Computed values

With GGA-PBEsol, we obtain for Cu2PbSnSeTe3 (space group No. 40) (constrained to the Cu2CdSnSeTe3 lattice) a theoretical band gap of 0.34 eV.